Calculated properties

According to r2SCAN meta-GGA, Ni₅Pr₂B₄ [C2/m] has a mean Bader effective charge QB of Pr of 1.55 e, a mean Bader effective charge QB of Ni of -0.22 e and a mean Bader effective charge QB of B of -0.50 e.

At the r²SCAN+rVV10 level, Ag₂NaFrPo₂ [P3̄m1] shows a mean Bader effective charge QB of Fr of 0.73 e, a mean Bader effective charge QB of Na of 0.83 e, a mean Bader effective charge QB of Ag of -0.06 e and a mean Bader effective charge QB of Po of -0.72 e.

According to r2SCAN meta-GGA, In₂Zr₂Mg [P4/mbm] has a mean Bader effective charge QB of Mg of 1.41 e, a mean Bader effective charge QB of Zr of 1.14 e and a mean Bader effective charge QB of In of -1.84 e.

According to r2SCAN meta-GGA, Pt₂RhRuLa₆ [R3] has a mean Bader effective charge QB of La of 1.20 e, a mean Bader effective charge QB of Ru of -1.81 e, a mean Bader effective charge QB of Rh of -1.72 e and a mean Bader effective charge QB of Pt of -1.84 e.

According to r2SCAN meta-GGA, Ir₃Zr [P6₃/mmc] has a mean Bader effective charge QB of Zr of 1.85 e and a mean Bader effective charge QB of Ir of -0.62 e.

At the r²SCAN+rVV10 level, C17H16Cl2N2 [P-1] shows a mean Bader effective charge QB of C of 0.13 e, a mean Bader effective charge QB of H of 0.05 e, a mean Bader effective charge QB of N of -1.25 e and a mean Bader effective charge QB of Cl of -0.25 e.

According to r2SCAN meta-GGA, Bi₅Ge₂O₁₂ [C2/m] has a mean Bader effective charge QB of Bi of 2.02 e, a mean Bader effective charge QB of Ge of 2.49 e and a mean Bader effective charge QB of O of -1.26 e.

According to r²SCAN+rVV10, C5H10Cl4N3O2P3 [P-1] has a mean Bader effective charge QB of C of 0.17 e, a mean Bader effective charge QB of H of 0.04 e, a mean Bader effective charge QB of P of 3.48 e, a mean Bader effective charge QB of O of -1.37 e, a mean Bader effective charge QB of N of -2.14 e and a mean Bader effective charge QB of Cl of -0.62 e.

At the r2SCAN meta-GGA level, Ca2PtP2 [C2/m] shows a mean Bader effective charge QB of Ca of 1.44 e, a mean Bader effective charge QB of Pt of -0.96 e and a mean Bader effective charge QB of P of -0.96 e.

At the r2SCAN meta-GGA level, Mg4PdAgAu2 [R-3m] shows a mean Bader effective charge QB of Mg of 1.60 e, a mean Bader effective charge QB of Pd of -1.48 e, a mean Bader effective charge QB of Ag of -0.99 e and a mean Bader effective charge QB of Au of -1.96 e.

At the r2SCAN meta-GGA level, In₂Pt₃Si [Cmcm] shows a mean Bader effective charge QB of Pt of -0.99 e, a mean Bader effective charge QB of In of 0.86 e and a mean Bader effective charge QB of Si of 1.25 e.

According to r2SCAN meta-GGA, Sc2Mo3O12 [Pbcn] has a mean Bader effective charge QB of Sc of 2.21 e, a mean Bader effective charge QB of Mo of 2.78 e and a mean Bader effective charge QB of O of -1.06 e.

According to r2SCAN meta-GGA, CaAgAu [Pnma] has a mean Bader effective charge QB of Ca of 1.43 e, a mean Bader effective charge QB of Ag of -0.31 e and a mean Bader effective charge QB of Au of -1.12 e.

At the r2SCAN meta-GGA level, AuSr₂Ba [R3m] shows a mean Bader effective charge QB of Sr of 1.04 e and a mean Bader effective charge QB of Au of -1.97 e.

At the r2SCAN meta-GGA level, Fe₃Ti₂Sb₂ [R3m] shows a mean Bader effective charge QB of Ti of 1.27 e, a mean Bader effective charge QB of Fe of -0.51 e and a mean Bader effective charge QB of Sb of -0.51 e.

At the r2SCAN meta-GGA level, BaCa2Al9 [R-3m] shows a mean Bader effective charge QB of Ba of 1.02 e, a mean Bader effective charge QB of Ca of 1.28 e and a mean Bader effective charge QB of Al of -0.40 e.

At the r²SCAN+rVV10 level, C₂₆H₃₆N₄O₆ [P1̄] shows a mean Bader effective charge QB of C of 0.36 e, a mean Bader effective charge QB of H of 0.10 e, a mean Bader effective charge QB of O of -1.25 e and a mean Bader effective charge QB of N of -1.32 e.

At the r2SCAN meta-GGA level, NiCo₃As₄ [Pm] shows a mean Bader effective charge QB of Co of 0.21 e, a mean Bader effective charge QB of Ni of 0.15 e and a mean Bader effective charge QB of As of -0.20 e.

At the r2SCAN meta-GGA level, Ag₄ZrMg₅ [P4/mmm] shows a mean Bader effective charge QB of Mg of 1.47 e, a mean Bader effective charge QB of Zr of -0.99 e and a mean Bader effective charge QB of Ag of -1.59 e.

According to r²SCAN+rVV10, Sb₈Se₃ [R3̄m] has a mean Bader effective charge QB of Sb of 0.25 e and a mean Bader effective charge QB of Se of -0.68 e.

At the r2SCAN meta-GGA level, Ga₆Mg₂Sr [Immm] shows a mean Bader effective charge QB of Sr of 1.38 e, a mean Bader effective charge QB of Mg of 1.57 e and a mean Bader effective charge QB of Ga of -0.75 e.

According to r2SCAN meta-GGA, ZnSe₃O₉ [Cc] has a mean Bader effective charge QB of Zn of 1.50 e, a mean Bader effective charge QB of Se of 2.62 e and a mean Bader effective charge QB of O of -1.04 e.

According to r2SCAN meta-GGA, La2NiRuB2N2 [P-4m2] has a mean Bader effective charge QB of La of 1.75 e, a mean Bader effective charge QB of Ni of -0.16 e, a mean Bader effective charge QB of Ru of -0.43 e, a mean Bader effective charge QB of B of 0.55 e and a mean Bader effective charge QB of N of -2.00 e.

According to r²SCAN+rVV10, KLaTe4 [P4/nbm] has a mean Bader effective charge QB of K of 0.80 e, a mean Bader effective charge QB of La of 1.70 e and a mean Bader effective charge QB of Te of -0.63 e.

At the r2SCAN meta-GGA level, InNb₂Ti₄ [C2/m] shows a mean Bader effective charge QB of Ti of 0.61 e, a mean Bader effective charge QB of Nb of -0.62 e and a mean Bader effective charge QB of In of -1.21 e.

According to r2SCAN meta-GGA, ScMgRbF₆ [Imma] has a mean Bader effective charge QB of Rb of 0.94 e, a mean Bader effective charge QB of Mg of 1.80 e, a mean Bader effective charge QB of Sc of 2.25 e and a mean Bader effective charge QB of F of -0.83 e.

At the r2SCAN meta-GGA level, In₈Ag₄La [I4/mmm] shows a mean Bader effective charge QB of La of 1.40 e, a mean Bader effective charge QB of Ag of -0.35 e and a mean Bader effective charge QB of In of 0.00 e.

At the r²SCAN+rVV10 level, MnGa2Se4 [P-42m] shows a mean Bader effective charge QB of Mn of 1.11 e, a mean Bader effective charge QB of Ga of 1.08 e and a mean Bader effective charge QB of Se of -0.82 e.

According to r2SCAN meta-GGA, Sc₂BaO₄ [C2/c] has a mean Bader effective charge QB of Ba of 1.55 e, a mean Bader effective charge QB of Sc of 2.05 e and a mean Bader effective charge QB of O of -1.41 e.

According to r2SCAN meta-GGA, Ni₂TmGe₂ [I4/mmm] has a mean Bader effective charge QB of Tm of 1.69 e, a mean Bader effective charge QB of Ni of -0.36 e and a mean Bader effective charge QB of Ge of -0.48 e.

At the r2SCAN meta-GGA level, HfRhSr₂O₆ [Fm3̄m] shows a mean Bader effective charge QB of Sr of 1.64 e, a mean Bader effective charge QB of Rh of 1.68 e, a mean Bader effective charge QB of Hf of 2.63 e and a mean Bader effective charge QB of O of -1.27 e.

At the r2SCAN meta-GGA level, CuRh₄Ge₂ [R3̄m] shows a mean Bader effective charge QB of Rh of -0.32 e, a mean Bader effective charge QB of Cu of 0.26 e and a mean Bader effective charge QB of Ge of 0.50 e.